DFT results

r²SCAN+rVV10 on r²SCAN geometries run on Si [Fd-3m], cleavage through a sheet of interstitial Cu in the (111) plane, 1.95 Cu per nm² or 1 per 4 primitive cells of the plane, neutral cell, cut between atomic planes 2.36 Å apart (remark: not checked against measurements) finished: change in the rigid work of separation per Cu atom (from the pure crystal's) = -0.80 eV, peak traction (in rigid separation, estimated at r2SCAN's peak opening) = 20.8 GPa, relative change in the peak traction (from the pure crystal's, estimated at r2SCAN's peak opening) = -8.8 %
DFT-PBEsol run on 2-atom Cu nanocluster on the (100) face of Si0.5Ge0.5 (2×1 reconstruction, each dimer atom bearing one hydrogen atom), lowest form found, unreacted with the surface (remark: the same calculation in r2SCAN+rVV10 missed its lab check; an atom lies within the surface; includes the cost of raising sunken adatoms to the surface; rests on an intact structure that is metastable against reacting with the surface) finished: binding energy per atom against isolated adatoms (positive if bound) = 0.28 eV, energy to detach one atom as an isolated adatom = 0.56 eV
optB88-vdW//rev-vdW-DF2 run on H2O2 on the (111) surface of rhodium precovered with 6.0 CH3C species per nm², 1.01 nm² cell (remark: the same calculation in rev-vdW-DF2 missed its lab check on clean surfaces) finished: adsorption energy (negative if bound) = -0.74 eV
r²SCAN with a full core hole run on amorphous In-Ga-Zn oxide (In:Ga:Zn = 5:1:3), O atom (of a hydroxyl; neighbours In at 2.16 Å (which has 6 O), In at 2.17 Å (6 O), In at 2.38 Å (5 O); H at 1.003 Å; 1.0 Å from the defect) at interstitial H (charge +1; as a hydroxyl; nearest metals Zn at 2.4 Å, In at 2.7 Å, In at 2.9 Å, In at 2.9 Å and In at 2.9 Å), 1 eV broadening, energy scale calibrated to ZnO's measured peak (remark: such values missed their lab check; a learned potential made the glass; includes a lasting rearrangement of the glass) finished: onset of the O K-edge absorption (where the cross-section reaches 0.25 Mb) = 532.94 eV, centroid of the O K-edge absorption (over 528 to 548 eV) = 539.73 eV, peak energy of the O K-edge absorption (1st of 3 peaks) = 534.1 eV, peak energy of the O K-edge absorption (2nd of 3 peaks) = 540.1 eV, peak energy of the O K-edge absorption (3rd of 3 peaks) = 546.9 eV
r²SCAN+rVV10 run on OH-terminated amorphous HfO2 (6.7 OH nm⁻²), reaction O-H* + Ru(EtCp)2 → O-Ru(EtCp)* + EtCpH (Ru(EtCp)2 = bis(ethylcyclopentadienyl)ruthenium), 1.19 nm² cell (remark: one patch of a glass that a learned potential made) finished: Bader charge of the reacting O atom at the transition state = -1.32 e, Bader charge of the reacting H atom at the transition state = 0.19 e, Bader charge of the reacting Ru atom at the transition state = 0.75 e
r²SCAN on HSE06 geometries run on monoclinic ZrO2 [P21/c], As dopant on an O site, charge 0, spin 1/2, on the O site with 3 Zr at a mean 2.09 Å, about C1 symmetry, nucleus: As with 4 Zr at 2.49 to 2.83 Å and 3 O at 2.60 to 2.81 Å, part of the defect and with the most spin (remark: this charge is never the stable one; the isotropic part lacks core polarization; in a test radical the isotropic part was over 25% off the all-electron value) finished: isotropic ⁷⁵As hyperfine coupling a = 18.6 MHz, axial ⁷⁵As hyperfine coupling b (A∥ = a + 2b) = 221 MHz
HISS run on a Si dangling bond (backed by three Si) with N in place of the Si near the interface of HfO2 on Si(001), 0.7 Å into the Si from interface 2, the lower (001) face of Si against HfO2 (remark: one site in one model; a metastable level in HSE06; its depth differs with its charge; the same calculation in HSE06 missed its lab check) finished: transition level above valence band of Si (-1/-2) = 1.20 eV
r²SCAN+rVV10 run on trimethylgallium adsorbed on clean MgO(100), coverage 0.71 per nm², intact finished: shortest bond from adsorbate Ga to surface O = 2.04 Å, largest change in Ga-C bond length on adsorption = 0.047 Å
CCSD(T)//ωB97X-D3(BJ) run on gaseous BH2(SiH3), name: (silyl)borane (remark: not checked against measurements) finished: vertical ionization energy = 10.95 eV, adiabatic ionization energy = 9.63 eV, vertical electron affinity = 0.53 eV, adiabatic electron affinity = 0.79 eV, anion vertical detachment energy = 0.90 eV
DFT-PBEsol run on individual Ru atom on the (110) surface of Ta, unreacted with the surface (remark: the same calculation in r2SCAN+rVV10 missed its lab check) finished: binding energy against the free atom (positive if bound) = 7.73 eV
transition-state theory with Eckart tunneling on ωB97M-V//ωB97X-D3(BJ) run on the gas-phase abstraction CuI + H → Cu + HI (remark: not checked against measurements; in ωB97M-V at 300 °C it's limited by collisions, so only an upper bound; overstated, as the saddle lies below the reactants; the pair may be trapped as a complex) finished: log10 of the reaction probability per collision (100 °C, high-pressure limit) = 0.0, log10 of the reaction probability per collision (200 °C, high-pressure limit) = 0.0, log10 of the reaction probability per collision (300 °C, high-pressure limit) = -0.1, log10 of the reaction probability per collision (400 °C, high-pressure limit) = -0.1
B2GP-PLYP-D3(BJ)//ωB97X-D3(BJ) run on dissociative ionization of gas-phase RhOCl2 by electron impact to give RhOCl⁺ + Cl + 2e⁻ (remark: not checked against measurements; a ground state's spin is unsure; spin-contaminated) finished: thermochemical threshold energy at 0 K = 13.18 eV
r²SCAN with semicore states run on low-density non-crystalline InGaZnO4 (mass density 4.75 g/cm³), In atom (bonded to 5 O at 2.05 to 2.21 Å), defect-free, quenched sample 1 (remark: such values missed their lab check, which had only other elements; a learned potential made the glass) finished: quadrupole coupling C_Q of ¹¹⁵In = 337 MHz
r²SCAN+rVV10 run on pristine C54-TiSi2(001), reaction Ru(tmm)(CO)3 → Ru(tmm)(CO)2* + CO* (Ru(tmm)(CO)3 = tricarbonyl(trimethylenemethane)ruthenium) at a full inhibitor layer of 3-hexyne (bound by hexyne → C6H9* + H*; 2.6 per nm²), 1.57 nm² cell (remark: an unconfirmed saddle; the slab has a lower form) finished: Bader charge of the reacting Ti atom at the transition state = 1.37 e, Bader charge of the reacting Ru atom at the transition state = 0.88 e, Bader charge of the reacting C atom at the transition state = 0.69 e
r²SCAN molecular dynamics run on bare W(100) slab, one impact of a neutral 8 eV He atom, incident along the normal, on a line that passes 1.36 Å from W at the top and 1.23 Å from W 1.5 Å below the top, slab at 0 K (remark: not checked against measurements; one trajectory, not a mean) finished: number of the slab's bonds left broken = 0.00
PBEsol + Landauer transport run on Ag at the Σ11 [1-10] symmetric tilt grain boundary with (113) boundary plane in fcc Cu, substituting for Cu, 3.14 solute atoms per nm² (remark: the same calculation in r2SCAN missed its lab check on pure metals' clean boundaries; may not be converged) finished: specific resistance added to the clean boundary's = 0.012 fΩ m², specific resistance = 0.0771 fΩ m², mean electron reflection probability = 8.06 %, Landauer conductance per area = 1.045 ×10¹⁵ S/m²
ωB97M-V//PBE0-D3(BJ) run on the gas-phase reaction [AlH2Et]2 → 2 AlH2Et (remark: not checked against measurements) finished: dissociation enthalpy at 298 K = 142.8 kJ/mol, Gibbs energy of reaction at 298 K and 1 bar = 86 kJ/mol, Gibbs energy of reaction at 500 K and 1 bar = 45 kJ/mol, Gibbs energy of reaction at 700 K and 1 bar = 5 kJ/mol
LAK on r²SCAN geometries run on amorphous phase of In-Ga-Zn-O with 2:1:2 cation stoichiometry, O atom (bonded to 1 In, 1 Ga and 1 Zn; 3.72 Å from the defect) at interstitial H (charge +1; as a hydroxyl; nearest metals In at 2.5 Å, Zn at 2.7 Å, In at 2.8 Å, Ga at 2.9 Å and In at 3.1 Å) (remark: such values missed their lab check; a learned potential made the glass) finished: quadrupole coupling C_Q of ¹⁷O = 4.06 MHz
binary-encounter-Bethe (BEB) theory on Hartree-Fock orbitals with an ωB97M-V threshold run on gaseous B(GeH3)Cl2, name: dichloro(germyl)borane (remark: not checked against measurements) finished: peak total electron-impact ionization cross section = 12.1 Å², electron energy at the peak of the ionization cross section = 67 eV
r²SCAN ΔSCF run on TiN(001)/m-HfO2(010)/TiN(001) stack, added O atom (bonded to 2 Hf at 2.02 to 2.10 Å and 1 Ti at 2.07 Å; 2.1 Å into the monoclinic HfO2(010) from the electrode's outer plane) at interstitial O (2.1 Å into the monoclinic HfO2(010) from the electrode's outer plane) in a stack (remark: atoms' shifts narrowly missed their lab check; one small model of the interface; the stack has a lower, rebuilt form; includes a wider rearrangement of the stack; atoms move off their sites; the shift's zero is unsure by a few tenths of an eV) finished: core-level O 1s binding-energy shift (relative to the mean line 3 to 5.5 Å from the metal in the monoclinic HfO2(010) without the defect) = -0.77 eV
transition-state theory on r²SCAN+rVV10 (no better than guessing on published processes) run on clean Mo(110) vs. a-Si3N4 bearing 4.3 NH2/nm² and 4.3 NH/nm², initial uptake of bis(acetylacetonato)dioxomolybdenum after the inhibitor acetic acid (100 Pa; a layer with a one-molecule gap in each cell wherever it stays), precursor at 10 Pa (remark: this method missed its lab check on sticking probabilities; first steps on ideal surfaces, not a film's selectivity; one patch of a glass that a learned potential made; the slab has a lower form; this approach missed its lab check on selectivity; uptake on Si3N4 may be too low) finished: log10 of the uptake rate on Mo(110) over that on Si3N4 (150 °C) = 11.9
r²SCAN+rVV10 on rescaled rev-vdW-DF2 geometries run on Br in place of one Si atom 4.5 Å below the Si-terminated IrSi(011) surface, axes b < a < c (remark: the same calculation in rev-vdW-DF2 missed its lab check on pure metals; a whole plane shifted sideways, so it may depend on the slab's size) finished: substitution energy (Br taken from gaseous HBr minus ½ H2, Si returned to solid Si) = 4.17 eV
HSE06 on r²SCAN geometries run on a-Ga-Zn-O (cation ratio Ga:Zn = 1:5), Zn atom (neighbours O at 1.90, 1.93, 2.01 and 2.11 Å; nearest metal Zn at 2.87 Å; 5.01 Å from the defect) at an O vacancy (charge +1; the missing O was bonded to 1 Ga and 3 Zn; nearest metals Ga at 1.8 Å, Zn at 2.3 Å, Zn at 2.3 Å, Zn at 2.4 Å and Zn at 3.5 Å) (remark: a learned potential made the glass; this form is never the stable one in HSE06) finished: net s spin on the atom (in its PAW sphere) = 0.003 electrons, net p spin on the atom (in its PAW sphere) = 0.003 electrons, net d spin on the atom (in its PAW sphere) = 0.001 electrons
DFT-PBEsol run on monolayer α-In2Se3, at -4% biaxial strain, in a form that is polar, but stacked as AbBaC, on the polar form's lattice (remark: not checked against measurements) finished: energy relative to the polar form = 17.25 meV per 5-atom cell